Computed values

According to HSE06+D3(BJ), a 2D sheet of SnTiSe4 (#12) (N = 2 layers) has a calculated band gap of 0.00 eV.
At the PET-OMAD-S (machine-learned potential) level, Pt4YGe (#51) shows a volume of 17.0 Å³ per atom.
At the HISS level, Y substituting for Sc in Sc2Mn2O7 (Fd-3m) (1 in 8) shows a calculated widest gap near the Fermi level of 3.425 eV, a calculated gap between filled and empty levels of 3.425 eV, a net spin moment of the cell of 24 μB and a largest spin moment on one atom of 2.820 μB.
According to DFT-PBEsol, a Pb dopant on a Sb site (Pb_Sb) (site 2 of 3) in Pd3YBa2Sb4 (#21) (substituted fraction x = 1/12) has a density of states within about 0.4 eV of the Fermi level of 0.396 states/eV per atom.
According to LDA+U, a Sb dopant on a Cu site (Sb_Cu) in 2H-copper aluminum oxide (substituted fraction x = 1/8) (remark: doubtful: the moment doesn't fit the electron count, so bands are partly filled on this k-mesh) has a net spin moment of the cell of 0.875 μB and a largest spin moment on one atom of 0.237 μB.
At the DFT-r2SCAN level, a neutral native O interstitial (O_i) in NiTeO4 (#2) (36-atom supercell) shows a net spin moment of the cell of 0.000 μB and a largest spin moment on one atom of 1.684 μB.
At the DFT-HSE06 level, the (11-20) surface of InGa3N2As2 (R3m) (3.6 Å film) shows an ionization energy of 5.89 eV.
According to DFT-HSE06, IrRuCaSi2 (#119) (remark: doubtful: it includes the strain energy of another functional's geometry) has a formation energy of -0.97 eV per atom.
According to BEEF-vdW, an Au dopant on a Zn site (Au_Zn) in ordered Mg0.25Hg0.5Zn0.25S (#160) (substituted fraction x = 1/4) (remark: doubtful: the moment doesn't fit the electron count, so bands are partly filled on this k-mesh) has a calculated widest gap near the Fermi level of 0.496 eV and a calculated gap between filled and empty levels of 0.000 eV.
According to HSE06+D3(BJ), Sb2AsSe2 (C2/m) has a calculated band gap of 0.28 eV.
According to DFT-PBEsol, AlPt2Ba2(10-10) (#166) (3.8 Å thin film) (remark: doubtful: the cells may differ in a second way, such as a distortion that only some of them made, so their differences needn't come from the stated change) has a distance between the film's outermost nuclei of 5.057 Å.
According to DFT-HSE06, Al3BP3As(010) (#25) (9.3 Å thin film) has a calculated smallest direct gap of 1.492 eV.
At the r²SCAN+SOC level, ordered Ga0.6Al0.4P0.4Sb0.6 (#160) shows a density of states within about 0.2 eV of the Fermi level of 0.016 states/eV per atom.
According to DFT-HSE06, ordered ZrTe0.5Se0.5 (#26) has a density of states within about 0.4 eV of the Fermi level of 0.315 states/eV per atom, a shear modulus (Hill average) of 52.58 GPa, a Young's modulus (Hill average) of 133.8 GPa, a highest zone-centre vibration of the computed cell of 239.8 cm⁻¹, a Poisson's ratio (Hill average) of 0.273 and a longitudinal speed of sound in a polycrystal of 4.835 km/s.
According to DFT (LDA), Ti2Sc2Ge2N(100) (#139) (6.0 Å thin film) has a work function of 3.80 eV.
According to DFT-PBEsol, Cu4Pt2Co (#71) has a lowest optical phonon at the zone centre (negative if imaginary) of 50.63 cm⁻¹.
According to SCAN, a neutral Al-on-Ni antisite (site 1 of 2) in Ni2AgCuAl6 (P3m1) (40-atom cell) has a density of states within about 0.4 eV of the Fermi level of 0.243 states/eV per atom.
According to DFT-PBEsol, a neutral Cr monovacancy (V_Cr) in Cr2Ti3C2N3 (#166) (40-atom supercell) has a density of states within about 0.4 eV of the Fermi level of 0.469 states/eV per atom, a spin polarisation near the Fermi level of 20.55 %, a net spin moment of the cell of 5.93 μB and a largest spin moment on one atom of 1.458 μB.
At the DFT-r2SCAN level, the (11-20) surface of LaFe (R-3m) (7.9 Å film) (remark: doubtful) shows a surface energy of 1.00 J/m².
At the vdW-DF2 level, IrTi2O5 (#12) (remark: doubtful: it includes the strain energy of another functional's geometry) shows a formation energy of -2.39 eV per atom.
According to DFT-r2SCAN, a Re dopant on a Hf site (Re_Hf) (10-fold site) in Hf3Te2 (#139) (substituted fraction x = 1/15) has a density of states within about 0.4 eV of the Fermi level of 0.400 states/eV per atom.
At the DFT-PBEsol level, the (11-20) surface of CoAuAgSn2 (P3m1) (6.5 Å film) (remark: doubtful: the cells may differ in a second way, such as a distortion that only some of them made, so their differences needn't come from the stated change) shows a work function of 4.52 eV.
At the DFT-r2SCAN level, Ga3Mg(111) (#221) (7.2 Å thin film) shows a work function of 4.03 eV.
At the PET-MAD-S 1.6 (machine-learned potential) level, InZn3Ba6Ge4 (#5) shows a transverse speed of sound in a polycrystal of 1.893 km/s and an elastic Debye temperature of 198.0 K.
At the LAK level, an Au dopant on an In site (Au_In) in InPd3 (#221) (substituted fraction x = 1/8) shows a density of states within about 0.4 eV of the Fermi level of 0.720 states/eV per atom.
At the PET-OMAD-S (machine-learned potential) level, Mg3SSe2(010) (#71) (10.7 Å thin film) shows a surface energy of 0.38 J/m².
At the BEEF-vdW level, Fe substituting for Si in orthorhombic ZnSiN2 (Pna21) (1 in 8) shows a net spin moment of the cell of 4 μB and a largest spin moment on one atom of 3.062 μB.
According to DFT (LDA), a Be dopant on a Mg site (Be_Mg) in Zn4HgMgTe6 (#156) (substituted fraction x = 1/4) has a calculated widest gap near the Fermi level of 0.354 eV and a calculated gap between filled and empty levels of 0.354 eV.
At the DFT-r2SCAN level, a neutral Ir monovacancy (V_Ir) (site 2 of 3) in ZnIr5W4 (#123) (40-atom supercell) shows a density of states within about 0.4 eV of the Fermi level of 0.479 states/eV per atom.
At the WC level, CuFe4Ni3 (#65) (remark: doubtful: it includes the strain energy of another functional's geometry) shows a formation energy of -0.01 eV per atom.
At the DFT-r2SCAN level, Bi substituting for Nb in PbNbF6 (Fm-3m) (1 in 4) (remark: doubtful: the cells may differ in a second way, such as a distortion that only some of them made, so their differences needn't come from the stated change) shows a substitution energy of 1.57 eV.
According to AM05, a neutral Mg-on-La antisite defect (Mg_La) in PdLaMg (#189) (27-atom supercell, elemental reference states) (remark: doubtful: it includes the strain energy of another functional's geometry) has a formation energy of 0.92 eV.